Simulation summary

PBEsol ΔSCF on r²SCAN geometries run on CuAu-I ordered InGaAs2 (space group P-4m2), Be on Ga's site next to interstitial H, In and Ga in alternate (001) planes (the real alloy is mostly random), charge 0, atom: Be with 3 As at 2.22 to 2.25 Å, part of the defect (remark: such values missed their lab check, which had only other elements; one k-point can split like atoms by about 0.3 eV) finished: Be 1s binding energy minus that of beryllium substituting for gallium in charge state -1 = 0.53 eV
PBEsol ΔSCF on r²SCAN geometries run on zincblende GaAs (space group F-43m), beryllium-on-gallium substitution complexed with hydrogen in an interstitial position, charge 0, atom: Be with 3 As at 2.22 to 2.23 Å, part of the defect (remark: such values missed their lab check, which had only other elements; one k-point can split like atoms by about 0.3 eV; less sure, as charge may have moved towards the hole) finished: Be 1s binding energy minus that of beryllium substituting for gallium in charge state -1 = 0.60 eV